Computed values

Cu1 Eu2 Sn2 Zn1 (space group P3m1) by r2SCAN+rVV10 → maximum local magnetic moment 6.76 μB, magnetic polarization J 0.00 T, magnitude of the spin polarization at the Fermi level 0.0 %, energetic preference for ferromagnetism over the lowest-lying alternative ordering -14 meV per magnetic atom
aluminum orthoborate (AlBO3) (space group C2/c) by DFT-HSE06 → computed minimum direct energy gap 8.89 eV, mass density 3.83 g/cc
Cs2NaCuH6 (space group I4/mmm) by DFT-r2SCAN → net magnetization 0.00 μB per atom
As5 Ni3 Si1 (space group Pmn2_1) by DFT-r2SCAN → mean atomic volume 15.9 A^3/atom
Br3 Cu2 Rb1 (space group Cmcm) by HSEsol → mean atomic volume 27.8 A^3/atom
C6 Fe2 N6 Os1 (space group P-31m) by DFT-r2SCAN → net magnetization 0.00 μB per atom
orthorhombic thallium pertechnetate (space group Pnma) by DFT-r2SCAN → mean atomic volume 18.0 A^3/atom
Cu2 Mg1 Mn1 P2 (space group Pmn2_1) by DFT-r2SCAN → computed E_gap 0.08 eV
Cu2Ni3O5 (space group R-3m) by DFT-r2SCAN → mass density 6.99 g/cc, energy relative to competing phases 75 meV per atom, cohesive energy E_c 4.53 eV per atom, total DOS at the Fermi energy 0.18 per eV per atom
Ba2 K1 Tl1 (space group Fm-3m) by DFT-r2SCAN → mean atomic volume 44.5 A^3/atom
K2TiF6 (space group Fm-3m) by DFT-r2SCAN → formation energy from the elements -3.50 eV per atom
Au2 Ca3 Pt2 (space group R3) by DFT-r2SCAN → mean atomic volume 21.7 A^3/atom